Relaxed structures from a DFT study of interstitial O near the interface of amorphous HfO2 on amorphous In3GaZn2O8

They can include metastable forms and reference structures, such as a clean host or a free molecule. Learned potentials proposed many of the starting structures, and made any amorphous part.

A periodic cell (Ga10Hf40In30O161Zn20, charge -2), relaxed in r2SCAN:
261
Lattice="11 0 0 0 11 0 0 0 26.6804" pbc="T T T"
O 4.141 5.725 0.247
In 1.786 9.238 0.184
O 5.263 10.852 0.415
O 5.436 3.533 0.549
Zn 5.983 1.688 0.697
Ga 0.898 4.06 0.729
O 3.517 8.259 0.742
In 9.602 1.825 0.925
O 10.566 5.392 0.955
O 0.482 7.757 1.067
O 7.013 5.387 1.625
O 8.936 7.347 1.621
Zn 6.962 7.44 1.555
O 7.434 9.611 1.584
In 9.682 9.399 1.777
In 1.965 0.966 1.89
O 0.566 2.577 1.869
O 0.757 10.2 1.867
O 1.95 4.999 2.04
In 4.866 9.501 1.967
In 3.686 6.463 2.108
Zn 5.768 3.977 2.377
In 8.917 5.267 2.384
Ga 0.756 6.438 2.379
O 9.281 0.399 2.474
O 3.514 2.195 2.489
Zn 7.29 0.245 2.638
O 6.402 2.084 2.681
O 9.149 3.194 2.764
O 5.367 7.603 2.813
O 3.174 10.431 2.906
O 2.138 7.32 3.285
Zn 3.007 3.78 3.362
O 4.597 5.003 3.525
Zn 4.365 0.974 3.723
O 10.564 5.908 3.69
In 1.61 9.253 3.663
O 5.743 10.578 3.678
O 10.316 9.086 3.891
Zn 7.773 2.475 3.979
In 0.007 3.385 3.953
O 0.677 1.314 4.273
O 7.965 5.624 4.307
In 9.995 0.115 4.519
In 5.8 6.509 4.643
In 9.292 7.375 4.675
O 8.029 0.631 4.924
O 1.846 3.857 4.901
O 7.312 8.039 4.929
O 3.543 1.298 5.445
In 6.631 9.855 5.416
O 7.085 3.078 5.706
O 9.816 3.649 5.65
O 3.872 6.873 5.723
O 1.883 9.236 5.741
Ga 8.116 4.639 5.886
In 1.582 1.305 6.186
In 2.625 5.252 6.232
O 6.316 5.467 6.382
O 10.722 0.063 6.522
Ga 3.367 8.429 6.544
O 4.771 9.658 6.468
O 9.921 7.957 6.568
Ga 4.256 0.397 6.874
In 7.652 1.402 6.929
Zn 5.507 3.566 6.875
Zn 0.361 9.195 6.953
O 7.521 10.338 7.239
O 5.587 1.538 7.41
O 3.818 4.181 7.513
O 8.825 5.32 7.478
O 1.022 5.542 7.478
In 10.584 3.99 7.666
O 2.732 0.343 7.887
O 0.863 2.29 7.928
Ga 9.134 7.075 7.933
O 9.076 2.307 8.086
Zn 6.365 6.056 8.173
O 2.852 8.081 8.295
In 10.344 0.577 8.549
O 7.523 7.563 8.749
O 6.335 4.06 8.815
O 0.513 9.752 8.861
Zn 1.457 6.727 8.97
In 7.031 9.691 9.123
Zn 2.15 1.94 9.339
O 10.396 7.018 9.284
Zn 5.422 1.303 9.409
In 2.659 9.822 9.487
In 4.316 4.447 9.556
O 4.968 10.376 9.612
O 7.285 1.159 9.736
In 8.018 3.324 9.748
O 9.067 10.017 9.744
O 10.037 4.228 9.799
O 5.27 6.42 9.818
O 3.998 2.43 9.898
O 2.645 5.626 10.219
Ga 10.513 8.788 10.245
O 10.438 1.203 10.506
O 2.311 0.454 10.732
O 1.317 7.977 10.705
Ga 9.781 5.897 10.766
In 6.995 7.058 11.008
In 3.733 7.198 11.065
O 1.649 2.954 11.177
O 7.986 5.245 11.162
O 6.651 9.095 11.188
In 8.558 0.543 11.273
O 9.144 7.645 11.332
In 10.602 3.028 11.596
O 3.526 9.151 11.57
Ga 5.139 10.119 11.58
Zn 0.763 0.373 11.838
O 8.489 2.679 11.769
In 3.55 1.914 11.934
O 4.05 4.068 12.087
In 2.021 4.781 12.096
O 10.79 9.684 12.056
O 5.421 0.891 12.246
O 10.857 5.238 12.159
O 5.362 6.776 12.528
In 1.328 8.339 12.764
Zn 8.026 4.2 12.896
O 10.779 1.478 13.135
In 9.117 8.777 13.097
O 8.096 10.7 13.086
O 2.554 6.573 13.171
Ga 4.961 5.116 13.255
O 2.583 0.977 13.556
O 5.19 9.838 13.647
O 6.382 4.13 13.809
O 1.183 3.888 13.919
O 10.695 7.5 13.86
Zn 5.841 8.034 14.007
O 7.696 7.683 14.059
Hf 6.323 0.428 14.229
Zn 3.366 10.355 14.328
O 9.194 4.56 14.392
Hf 10.956 5.577 14.353
O 2.228 8.776 14.618
Zn 9.723 0.683 14.671
Hf 1.133 1.999 14.678
O 4.279 5.305 14.982
O 5.183 1.956 15.084
Hf 3.085 6.998 15.325
O 0.426 10.906 15.35
O 8.014 0.506 15.426
Zn 8.26 6.746 15.594
O 10.398 2.403 15.658
O 4.851 7.973 15.685
Hf 5.776 3.94 15.782
O 1.463 5.861 15.795
O 5.762 10.737 16.124
O 2.424 2.383 16.191
O 9.976 5.975 16.213
O 3.063 10.718 16.275
O 7.445 2.87 16.395
Hf 9.248 3.873 16.419
O 6.876 5.514 16.384
Hf 1.32 9.729 16.678
Hf 4.278 1.222 16.809
O 7.606 7.997 17.037
O 2.374 7.83 17.173
Hf 5.764 8.959 17.213
Hf 7.754 0.994 17.349
O 4.566 3.46 17.327
O 10.738 8.314 17.366
O 0.13 4.15 17.552
Hf 0.628 6.447 17.622
O 9.435 10.741 17.665
Hf 2.016 3.358 17.875
O 5.862 1.296 18.231
O 9.229 2.151 18.215
O 8.626 4.717 18.176
Hf 9.004 8.858 18.343
Hf 7.052 6.049 18.357
O 1.245 10.709 18.446
O 5.291 7.413 18.458
O 4.468 9.918 18.544
O 7.181 10.084 18.52
O 3.315 1.891 18.633
O 2.179 5.216 18.698
O 0.859 2.191 19.083
Hf 10.46 0.621 19.213
O 5.976 4.802 19.321
Hf 5.182 3.002 19.417
Hf 10.056 3.756 19.412
O 10.685 5.936 19.464
O 8.315 7.238 19.481
Hf 3.666 8.196 19.526
O 1.551 7.775 19.754
O 10.016 9.516 19.97
Hf 2.466 0.704 20.074
Hf 5.881 10.748 20.061
O 6.851 2.379 20.303
Hf 1.533 5.822 20.635
O 4.481 1.086 20.683
O 9.783 2.016 20.684
O 8.694 4.579 20.688
O 3.651 6.571 20.72
O 2.696 9.78 20.758
O 5.05 9.065 20.95
O 0.59 0.232 20.981
O 0.464 4.05 21.007
O 4.282 3.717 21.142
Hf 9.263 6.415 21.154
Hf 0.695 9.12 21.195
O 7.305 10.638 21.4
O 2.252 1.983 21.649
O 0.094 7.038 21.821
Hf 7.47 3.426 21.851
Hf 0.275 2.185 22.07
O 7.934 7.624 22.072
Hf 4.374 5.46 22.316
O 6.406 5.13 22.39
O 2.22 5.637 22.543
Hf 4.089 2.159 22.657
Hf 3.906 9.134 22.722
Hf 8.156 9.523 22.733
O 1.953 8.605 22.826
O 10.17 9.392 22.782
O 6.18 2.233 22.918
O 4.189 0.059 23.077
O 8.892 5.464 23.076
O 8.789 2.677 23.233
O 4.916 7.339 23.305
O 0.458 0.717 23.678
O 4.042 4.004 23.701
O 0.343 3.289 23.791
Hf 7.236 6.53 23.814
Hf 1.26 6.896 23.812
O 8.61 10.958 24.245
O 2.929 1.736 24.363
O 7.433 8.511 24.363
Hf 7.271 1.677 24.572
Hf 9.601 4.208 24.563
Hf 10.449 10.284 24.695
O 6.204 10.85 24.712
O 10.893 5.903 24.929
O 3.845 9.225 24.862
O 2.726 6.578 24.983
O 5.754 5.672 25.054
Hf 4.198 0.264 25.223
Hf 1.112 1.946 25.212
O 0.522 8.525 25.216
O 5.257 2.098 25.314
O 7.903 3.455 25.454
O 8.413 6.098 25.558
Hf 4.473 7.328 25.607
Hf 4.158 4.024 25.751
Hf 7.215 9.81 26.129
O 10.833 0.59 26.206
O 10.553 3.183 26.198
O 2.251 3.469 26.265
O 9.277 9.159 26.273
Hf 10.046 7.108 26.373
O 2.45 0.29 26.497
Zn 6.942 4.829 26.459
O 7.796 1.004 26.64
O 6.098 8.159 26.599

A periodic cell (Ga10Hf40In30O161Zn20, charge -2), relaxed in r2SCAN:
261
Lattice="11 0 0 0 11 0 0 0 26.6804" pbc="T T T"
In 1.773 9.255 0.158
O 4.129 5.834 0.255
O 5.145 10.946 0.506
O 5.304 3.66 0.607
Ga 0.902 4.058 0.721
O 3.499 8.302 0.755
In 9.573 1.84 0.906
Zn 5.222 1.804 1.017
O 10.566 5.38 0.961
O 0.533 7.718 1.036
Zn 6.977 7.493 1.548
O 7.046 5.454 1.611
O 8.965 7.367 1.63
O 7.439 9.608 1.557
In 9.658 9.422 1.781
In 1.909 0.935 1.917
O 0.589 2.581 1.879
O 0.731 10.167 1.855
O 1.976 4.992 2.016
In 4.835 9.508 1.982
In 3.689 6.49 2.132
Zn 7.226 0.378 2.337
O 3.58 2.117 2.408
Zn 5.881 4.085 2.408
In 8.937 5.272 2.391
Ga 0.769 6.421 2.371
O 9.258 0.421 2.473
O 6.416 2.186 2.658
O 9.16 3.199 2.774
O 5.371 7.627 2.822
O 3.128 10.423 2.961
Zn 3.07 3.755 3.277
O 2.131 7.304 3.31
O 4.609 5.021 3.531
O 5.775 10.654 3.591
O 10.574 5.92 3.691
In 1.564 9.226 3.674
Zn 4.296 0.902 3.798
O 10.306 9.1 3.898
Zn 7.777 2.438 3.991
In 0.028 3.378 3.951
O 0.693 1.285 4.264
O 7.968 5.632 4.307
In 9.969 0.131 4.508
In 5.804 6.543 4.66
In 9.287 7.382 4.667
O 1.895 3.869 4.809
O 7.317 8.072 4.904
O 8.03 0.662 4.962
In 6.647 9.912 5.338
O 3.528 1.329 5.481
O 9.839 3.65 5.646
O 7.094 3.086 5.72
O 3.871 6.89 5.713
O 1.869 9.259 5.75
Ga 8.13 4.637 5.882
In 1.563 1.218 6.201
In 2.633 5.243 6.182
O 6.331 5.489 6.381
O 4.766 9.682 6.389
O 10.695 0.049 6.52
Ga 3.367 8.447 6.53
O 9.917 7.939 6.566
Ga 4.265 0.398 6.891
Zn 5.514 3.58 6.863
In 7.644 1.403 6.961
Zn 0.344 9.18 6.958
O 7.481 10.332 7.22
O 5.579 1.553 7.419
O 3.827 4.202 7.491
O 8.835 5.301 7.482
O 1.04 5.525 7.452
In 10.6 3.978 7.663
O 2.736 0.313 7.893
O 0.867 2.265 7.923
Ga 9.14 7.055 7.935
O 9.088 2.312 8.09
Zn 6.357 6.058 8.175
O 2.857 8.083 8.279
In 10.336 0.572 8.553
O 6.333 4.067 8.815
O 7.533 7.549 8.754
Zn 1.471 6.717 8.946
O 0.508 9.75 8.858
In 7.028 9.673 9.104
Zn 2.146 1.926 9.342
O 10.412 7.011 9.279
Zn 5.422 1.304 9.42
In 4.307 4.447 9.539
In 2.652 9.802 9.5
O 4.975 10.373 9.602
O 7.289 1.173 9.717
In 8.024 3.337 9.742
O 9.061 10.015 9.732
O 10.05 4.226 9.799
O 5.265 6.421 9.82
O 3.991 2.431 9.893
O 2.64 5.622 10.215
Ga 10.513 8.784 10.24
O 10.435 1.195 10.511
O 2.311 0.445 10.734
O 1.331 7.989 10.698
Ga 9.791 5.895 10.764
In 6.996 7.052 11.007
In 3.731 7.187 11.078
O 1.646 2.946 11.178
O 7.995 5.245 11.16
O 6.656 9.09 11.18
In 8.545 0.544 11.261
O 9.153 7.644 11.323
In 10.6 3.022 11.598
O 3.539 9.147 11.57
Ga 5.147 10.115 11.571
Zn 0.762 0.371 11.842
O 8.487 2.678 11.763
In 3.55 1.911 11.934
O 4.046 4.064 12.09
In 2.019 4.774 12.095
O 10.791 9.68 12.053
O 5.424 0.886 12.235
O 10.86 5.237 12.162
O 5.368 6.769 12.531
In 1.325 8.334 12.764
Zn 8.027 4.196 12.893
O 10.779 1.477 13.14
In 9.115 8.778 13.091
O 8.088 10.698 13.074
O 2.558 6.571 13.163
Ga 4.961 5.109 13.257
O 2.583 0.977 13.558
O 5.193 9.839 13.651
O 6.382 4.119 13.803
O 1.181 3.885 13.922
O 10.693 7.496 13.858
Zn 5.841 8.032 14.007
O 7.698 7.682 14.055
Hf 6.326 0.425 14.228
Zn 3.366 10.355 14.331
O 9.193 4.553 14.392
Hf 10.952 5.573 14.354
O 2.231 8.771 14.615
Zn 9.728 0.682 14.673
Hf 1.135 1.997 14.684
O 4.282 5.302 14.985
O 5.179 1.949 15.079
Hf 3.086 6.995 15.327
O 8.021 0.485 15.42
O 0.431 10.905 15.351
Zn 8.258 6.745 15.591
O 10.398 2.399 15.666
O 4.851 7.972 15.684
Hf 5.781 3.929 15.779
O 1.458 5.862 15.794
O 5.772 10.743 16.134
O 2.422 2.386 16.198
O 9.97 5.968 16.216
O 3.064 10.719 16.276
O 7.448 2.851 16.388
Hf 9.242 3.869 16.422
O 6.886 5.501 16.379
Hf 1.322 9.726 16.681
Hf 4.284 1.222 16.817
O 7.602 7.987 17.038
O 2.376 7.827 17.174
Hf 5.761 8.956 17.215
Hf 7.752 0.973 17.346
O 4.586 3.442 17.326
O 10.736 8.306 17.365
O 0.114 4.14 17.562
Hf 0.621 6.44 17.623
O 9.436 10.728 17.667
Hf 1.996 3.346 17.885
O 5.869 1.29 18.248
O 9.21 2.131 18.24
O 8.614 4.702 18.183
Hf 9.001 8.845 18.346
Hf 7.047 6.044 18.355
O 5.286 7.41 18.456
O 4.461 9.919 18.542
O 7.18 10.072 18.518
O 1.242 10.696 18.45
O 3.311 1.89 18.636
O 2.173 5.209 18.691
O 0.845 2.171 19.087
Hf 10.45 0.605 19.228
O 5.968 4.803 19.319
Hf 5.184 3.003 19.429
Hf 10.032 3.74 19.426
O 10.671 5.928 19.466
O 8.309 7.225 19.484
Hf 3.661 8.191 19.523
O 1.542 7.768 19.749
O 10.009 9.506 19.974
Hf 2.465 0.69 20.068
Hf 5.879 10.751 20.059
O 6.832 2.379 20.349
Hf 1.523 5.813 20.626
O 4.474 1.079 20.685
O 9.779 2.002 20.714
O 8.678 4.555 20.711
O 3.645 6.571 20.72
O 2.696 9.767 20.768
O 5.048 9.065 20.944
O 0.593 0.216 20.983
O 0.46 4.042 20.994
O 4.279 3.723 21.146
Hf 9.257 6.394 21.16
Hf 0.691 9.105 21.2
O 7.311 10.638 21.386
O 2.252 1.98 21.63
O 0.087 7.022 21.83
Hf 7.449 3.416 21.909
Hf 0.292 2.182 22.07
O 7.939 7.616 22.075
Hf 4.362 5.468 22.324
O 6.393 5.134 22.411
O 2.207 5.609 22.523
Hf 4.086 2.16 22.656
Hf 3.898 9.144 22.71
Hf 8.159 9.525 22.72
O 1.953 8.577 22.821
O 10.17 9.395 22.775
O 6.152 2.238 22.983
O 4.209 0.057 23.083
O 8.88 5.45 23.089
O 8.719 2.688 23.333
O 4.912 7.371 23.304
O 0.437 0.718 23.672
O 4.028 4.004 23.692
O 0.311 3.285 23.788
Hf 7.235 6.542 23.819
Hf 1.28 6.866 23.813
O 2.899 1.713 24.33
O 7.417 8.524 24.35
O 8.573 10.923 24.267
Hf 9.58 4.206 24.595
Hf 7.201 1.708 24.714
Hf 10.434 10.28 24.689
O 6.158 10.873 24.787
O 10.907 5.891 24.936
O 2.787 6.475 24.928
O 3.766 9.245 24.877
O 5.743 5.698 25.061
Hf 4.168 0.291 25.236
Hf 1.101 1.936 25.212
O 0.536 8.515 25.197
O 5.195 2.146 25.392
O 7.92 3.452 25.592
O 8.417 6.109 25.555
Hf 4.467 7.39 25.611
Hf 4.113 4.149 25.736
Hf 7.268 9.835 26.111
O 10.826 0.58 26.199
O 10.566 3.175 26.208
O 2.242 3.492 26.235
O 9.3 9.14 26.262
Hf 10.066 7.108 26.376
O 2.414 0.336 26.509
Zn 6.912 4.85 26.47
O 6.083 8.211 26.594
O 7.839 0.918 26.664

A periodic cell (Ga10Hf40In30O161Zn20), relaxed in r2SCAN:
261
Lattice="11 0 0 0 11 0 0 0 26.6804" pbc="T T T"
O 5.302 3.302 0.179
In 1.748 9.279 0.225
O 4.364 5.795 0.315
O 5.069 0.012 0.511
Ga 0.894 4.083 0.711
O 3.488 8.279 0.72
In 9.614 1.864 0.927
O 10.547 5.396 0.919
O 0.47 7.768 1.091
Zn 5.022 1.725 1.341
O 7.032 5.378 1.502
Zn 6.95 7.482 1.5
O 7.425 9.653 1.497
O 8.907 7.362 1.595
In 9.635 9.41 1.786
O 0.591 2.628 1.896
O 0.707 10.192 1.888
In 1.845 0.95 2.01
O 1.983 5.038 1.97
In 4.849 9.511 1.96
In 3.684 6.508 2.109
Zn 7.253 0.411 2.321
In 8.927 5.281 2.363
Ga 0.76 6.439 2.383
O 9.259 0.425 2.473
O 3.522 2.127 2.53
Zn 5.99 4.115 2.463
O 6.454 2.269 2.593
O 9.154 3.209 2.762
O 5.385 7.632 2.783
O 3.115 10.394 2.947
Zn 3.051 3.821 3.322
O 2.134 7.318 3.296
O 4.636 5.019 3.456
O 5.77 10.709 3.547
O 10.544 5.93 3.671
In 1.531 9.217 3.7
Zn 4.194 0.787 3.921
O 10.274 9.092 3.89
Zn 7.796 2.448 4.011
In 0.012 3.392 3.978
O 0.701 1.276 4.254
O 7.92 5.627 4.262
In 9.955 0.128 4.518
In 5.779 6.579 4.668
In 9.255 7.379 4.677
O 1.862 3.954 4.802
O 7.294 8.103 4.859
O 8.013 0.68 4.952
In 6.635 9.941 5.327
O 3.492 1.359 5.548
O 9.797 3.645 5.635
O 7.06 3.095 5.711
O 3.846 6.915 5.681
O 1.846 9.291 5.757
Ga 8.092 4.652 5.874
In 1.531 1.163 6.24
In 2.611 5.275 6.228
O 4.737 9.719 6.336
O 6.32 5.515 6.371
O 10.663 0.042 6.52
Ga 3.353 8.47 6.529
O 9.898 7.939 6.562
Zn 5.495 3.588 6.884
Ga 4.252 0.409 6.954
In 7.624 1.42 6.979
Zn 0.323 9.17 6.982
O 7.458 10.346 7.21
O 5.565 1.573 7.437
O 3.824 4.244 7.509
O 8.826 5.31 7.46
O 1.006 5.537 7.469
In 10.58 3.976 7.667
O 2.71 0.288 7.919
O 0.851 2.26 7.928
Ga 9.138 7.053 7.944
O 9.082 2.325 8.086
Zn 6.345 6.066 8.18
O 2.836 8.091 8.265
In 10.311 0.576 8.568
O 7.529 7.554 8.75
O 6.328 4.083 8.81
O 0.486 9.756 8.862
Zn 1.461 6.723 8.97
In 7.02 9.673 9.1
O 10.409 7.021 9.287
Zn 2.124 1.932 9.364
Zn 5.421 1.318 9.453
In 2.621 9.79 9.53
In 4.303 4.459 9.566
O 4.97 10.381 9.587
O 7.291 1.198 9.701
O 9.046 10.027 9.734
In 8.017 3.36 9.751
O 10.046 4.24 9.8
O 5.262 6.431 9.825
O 3.977 2.44 9.89
O 2.635 5.644 10.233
Ga 10.5 8.795 10.257
O 10.431 1.2 10.521
O 2.306 0.451 10.748
O 1.332 8.018 10.707
Ga 9.796 5.907 10.778
In 7.001 7.061 11.005
In 3.744 7.196 11.1
O 1.646 2.96 11.194
O 8 5.258 11.163
O 6.641 9.092 11.172
In 8.53 0.563 11.255
O 9.159 7.659 11.333
In 10.598 3.033 11.593
O 3.538 9.156 11.589
Ga 5.143 10.127 11.562
O 8.487 2.691 11.767
Zn 0.759 0.384 11.858
In 3.55 1.92 11.938
O 4.048 4.078 12.085
In 2.02 4.79 12.111
O 10.797 9.692 12.076
O 5.427 0.893 12.22
O 10.862 5.245 12.18
O 5.38 6.769 12.535
In 1.333 8.345 12.787
Zn 8.048 4.215 12.899
O 8.067 10.701 13.05
In 9.122 8.796 13.102
O 10.797 1.508 13.154
O 2.574 6.592 13.191
Ga 4.975 5.109 13.256
O 2.593 0.993 13.571
O 5.196 9.855 13.66
O 6.392 4.106 13.788
O 10.7 7.508 13.879
O 1.211 3.925 13.956
Zn 5.858 8.049 13.983
O 7.709 7.692 14.057
Hf 6.348 0.424 14.213
Zn 3.372 10.364 14.33
O 9.193 4.593 14.41
Hf 10.965 5.592 14.38
Zn 9.755 0.719 14.676
Hf 1.161 2.029 14.69
O 2.229 8.771 14.673
O 4.306 5.3 14.993
O 5.191 1.94 15.074
Hf 3.127 6.989 15.345
O 8.057 0.447 15.403
O 0.457 10.939 15.369
Zn 8.278 6.723 15.564
O 10.414 2.426 15.672
O 4.883 7.979 15.667
Hf 5.811 3.906 15.759
O 1.476 5.912 15.836
O 2.446 2.397 16.216
O 5.821 10.758 16.154
O 9.986 5.962 16.257
O 3.089 10.731 16.279
O 7.471 2.815 16.377
Hf 9.241 3.874 16.431
O 6.941 5.459 16.375
Hf 1.344 9.737 16.654
Hf 4.32 1.216 16.822
O 7.629 7.957 17.036
Hf 5.798 8.946 17.195
Hf 7.777 0.933 17.325
O 4.647 3.42 17.331
O 2.493 7.833 17.282
O 10.787 8.299 17.363
O 0.118 4.123 17.594
Hf 0.634 6.43 17.658
O 9.47 10.694 17.658
Hf 1.997 3.325 17.905
O 8.609 4.656 18.221
O 5.916 1.275 18.28
O 9.221 2.086 18.26
Hf 7.059 6.032 18.343
Hf 9.03 8.816 18.328
O 5.293 7.392 18.417
O 4.473 9.908 18.518
O 7.212 10.039 18.51
O 1.274 10.671 18.458
O 3.341 1.886 18.648
O 2.177 5.192 18.709
O 0.867 2.133 19.106
Hf 10.466 0.567 19.231
O 5.973 4.82 19.346
Hf 5.222 3 19.407
Hf 10.033 3.69 19.435
Hf 3.585 8.154 19.35
O 10.663 5.886 19.501
O 8.329 7.197 19.481
O 1.47 7.724 19.726
Hf 2.49 0.652 20.045
O 10.007 9.48 19.99
Hf 5.901 10.714 20.032
O 6.829 2.413 20.432
Hf 1.515 5.787 20.63
O 4.502 1.045 20.691
O 9.808 1.951 20.724
O 3.616 6.596 20.653
O 2.714 9.698 20.725
O 8.716 4.513 20.756
O 5.091 9.05 20.902
O 0.63 0.177 20.99
O 0.49 3.999 21.012
O 4.271 3.698 21.1
Hf 9.283 6.369 21.142
Hf 0.697 9.072 21.194
O 7.341 10.675 21.369
O 2.284 1.927 21.645
Hf 7.455 3.446 21.948
O 0.097 6.989 21.882
Hf 0.327 2.145 22.058
O 8 7.64 22.071
Hf 4.391 5.479 22.188
O 6.408 5.184 22.368
O 2.253 5.636 22.518
Hf 4.115 2.139 22.601
Hf 3.921 9.128 22.581
Hf 8.196 9.557 22.676
O 1.975 8.552 22.818
O 10.208 9.41 22.792
O 4.221 0.019 23.08
O 6.15 2.294 23.143
O 8.868 5.431 23.101
O 8.793 2.66 23.326
O 4.85 7.369 23.28
O 4.002 4.043 23.582
O 0.554 0.691 23.703
O 0.389 3.257 23.783
Hf 7.245 6.601 23.764
Hf 1.366 6.855 23.824
O 7.305 8.631 24.276
O 8.597 10.938 24.273
O 3.091 1.761 24.426
Hf 9.699 4.208 24.54
Hf 7.4 1.768 24.727
Hf 10.483 10.27 24.687
O 6.142 0.095 24.881
O 10.938 5.91 24.907
O 3.744 9.227 24.874
O 5.76 5.744 24.998
O 2.853 6.27 25.018
Hf 4.14 0.171 25.231
Hf 1.17 1.905 25.242
O 0.588 8.509 25.226
O 5.386 2.619 25.534
O 8.401 6.278 25.513
O 8.049 3.532 25.587
Hf 3.959 4.346 25.565
Hf 4.504 7.411 25.599
Hf 7.301 9.893 26.07
O 10.848 0.579 26.201
O 10.63 3.152 26.189
O 2.241 3.529 26.227
O 9.308 9.155 26.23
Zn 6.99 4.965 26.33
Hf 10.073 7.129 26.355
O 2.404 0.353 26.523
O 6.077 8.273 26.561
O 7.903 0.964 26.656
